Calculated properties

At the CHGNet 0.3.0 (machine-learned potential) level, CrN [P-6m2] (+3.38% shear strain between [1-100] and [11-20]) shows a strain energy of 2.063 meV atom⁻¹ and a tangential stress of 2.636 GPa.
At the PBE+D3(BJ) level, trigonal MoWSSe₃ [P3m1] (under uniaxial strain of +1.6% in the [112̄0] direction) shows an average volume per atom of 19 Å³ per atom.
At the LDA (VWN) level, B1 YSe (under an applied pressure of 2 GPa) shows a near-Fermi-level density of states (DOS, window half-width ≈ 0.2 eV) of 0.482 states/eV per atom and an average Fermi velocity of 8.661 10⁵ m/s.
According to GGA-PBEsol, monoclinic Cu₄ClI₃ [Cm] ([001]–[010] shear strain: +3.6%) has an effective mass of electrons of 0.18 mₑ.
At the Stillinger-Weber (force field) level, Cd3SSe2 [Imm2] shows an average volume per atom of 27 Å³ per atom.
According to GGA-PBEsol, tetragonal AlInSb₂ [P4̄m2] (+2% biaxial strain parallel to (110), zero out-of-plane strain) (remark: doubtful: the gap is so narrow that the bands may be inverted) has a hole effective mass mh* harmonically averaged over directions of 0.046 mₑ.
At the GGA-PBE level, LaRu2As2 [I4/mmm] (on the lattice of LaRu2Si2) shows an average nearest-neighbour interatomic distance of 2.603 Å and an avg. NN distance at the As site (4 neighbors) of 2.437 Å.
According to LDA, rhombohedral BiKO₂ [R3̄m] has a hole effective mass mh* harmonically averaged over directions of 2.589 mₑ.
At the GGA-PBE level, monoclinic GaVLi₂O₄ [P2/m] (keeping the Li₂VAlO₄ lattice) shows a near-Fermi-level density of states (DOS, window half-width ≈ 0.2 eV) of 0.316 states/eV per atom, an electron spin polarization in an energy window around EF of 99.98 % and a largest on-site spin moment of 1.791 μB.
According to PET-OMat-S (machine-learned potential), trigonal AlCuPt [P3m1] has a compression modulus of 144 GPa.
According to GGA-PBE, trigonal InGa₂As₂Bi [P3m1] has a near-Fermi-level density of states (DOS, window half-width ≈ 0.2 eV) of 0.202 states/eV per atom.
At the PET-OMat-S+D3(BJ) (machine-learned potential) level, rhombohedral Ga₂SeS [R3m] shows a formation energy from the elements of -0.6 eV per atom.
According to rigid-ion Morse (force field), tetragonal Co₃Mg₂O₅ [I4̄m2] has an average volume per atom of 12 Å³ per atom.
At the rVV10 level, monoclinic ZrHfMg₄O₈ [C2/m] (keeping the Mg₄HfTiO₈ lattice) (remark: doubtful) shows a hole effective mass mh* harmonically averaged over directions of 1.537 mₑ.
At the GGA-PBE level, a sheet of GaTe (biaxial in-plane strain ε = +3%) shows a strain energy of 13.70 meV atom⁻¹ and an avg. in-plane σ2D (tension > 0) of 1.883 N/m.
At the GGA-PBEsol level, trigonal GaBP₂ [P3m1] ((0001) in-plane biaxial strain of +0.8%) shows an effective mass of electrons of 0.33 mₑ.
At the PBE+U level, rhombohedral Mn₂VSr₃O₉ [R3̄m] shows a formation energy from the elements of -2.6 eV per atom.
At the GGA-PBEsol level, rhombohedral AlGaPSb [R3m] ((0001) in-plane biaxial strain of -1.5%) shows a strain energy of 4.585 meV atom⁻¹ and a mean in-plane normal stress in the tension-positive convention of -2.065 GPa.
At the GGA-PBEsol level, tetragonal CuPdLa₂Sb₄ [P4̄m2] ((001) in-plane biaxial strain of +3%) shows an a-axis length of 4.549 Å, a cell length c of 9.697 Å, a crystallographic density Dx of 7.737 g/cm3, an average nearest-neighbour interatomic distance of 2.962 Å, a minimum distance from Cu to its nearest neighbors of 2.685 Å and a longest Cu bond length in the first coordination shell of 2.685 Å.
At the Buckingham (force field) level, TiO₂(B) (under uniaxial strain of -0.75% in the [010] direction) shows a strain energy of 0.632 meV atom⁻¹ and an axial stress under uniaxial loading (tensile positive) of -2.283 GPa.
According to rev-vdW-DF2, orthorhombic Mo₃WS₈ [Pmm2] (+3% biaxial strain parallel to (010), zero out-of-plane strain) has an effective mass of electrons of 0.61 mₑ.
According to GGA-PBEsol, ScTaO4 [P-4m2] has a calculated minimum direct energy gap of 2.896 eV.
According to PET-MAD-S 1.6 (machine-learned potential), Si2GeSn [Pmm2] (+1% biaxial strain in the (001) plane) has an average volume per atom of 24 Å³ per atom.
According to LDA, orthorhombic In₄N₃As [Pmm2] (under an applied pressure of 10 GPa) has a calculated bandgap of 0.0 eV.
At the PET-OMat-S (machine-learned potential) level, CdZn3SO3 [Pm] (-0.75% biaxial strain in the (001) plane) shows a strain energy of 0.747 meV atom⁻¹ and a mean in-plane normal stress in the tension-positive convention of -0.941 GPa.
At the PET-OMAD-S (machine-learned potential) level, tetragonal SiNbN₂ [I4₁/amd] shows a lowest ω_opt(Γ) (< 0 if imaginary) of -418.5 1/cm.
At the PBE+D3(BJ) level, monoclinic BiCl₃ [C2/m] shows an avg. NN distance at the Cl site (2 neighbors) of 2.738 Å.
According to GW (G0W0 from PBEsol), tetragonal Zr₃HfO₈ [P4̄2m] ((110) in-plane biaxial strain of -3%) has a calculated bandgap of 5.6 eV.
At the PBEsol+U level, MgNiO2 [P-3m1] (remark: doubtful) shows an effective mass of electrons of 2.86 mₑ.
At the HSE03 level, monoclinic Cd₈Se₃Te₅ [Pm] (under uniaxial strain of -2.4% in the [010] direction) shows a calculated bandgap of 0.8 eV.
According to r²SCAN, rhombohedral TaAgO₃ [R3c] has a calculated bandgap of 2.2 eV.
At the MACE-MPA-0 (machine-learned potential) level, orthorhombic Al₁₁RhTa₄ [C222] shows a lowest ω_opt(Γ) (< 0 if imaginary) of 57.30 1/cm.